| formula | case | functional | remark | electric quadrupole coupling constant C_Q of the O-17 nucleus [MHz] | electric field gradient asymmetry parameter |
|---|---|---|---|---|---|
| a-InGaZnO$_4$ obtained at a quenching rate of 270 K ps⁻¹ | O atom (neighbours Zn at 1.98 Å (which has 4 O), Zn at 1.99 Å (5 O), In at 2.04 Å (4 O), Zn at 2.18 Å (4 O); 3.21 Å from the defect) at an O vacancy (charge +2; the missing O was bonded to 2 In and 1 Ga; nearest metals Ga at 1.9 Å, In at 2.4 Å, In at 2.6 Å, Ga at 3.5 Å and Ga at 3.5 Å) | HSE06 on r2SCAN geometries | such values missed their lab check; a learned potential made the glass | -4.01 | 0.73 |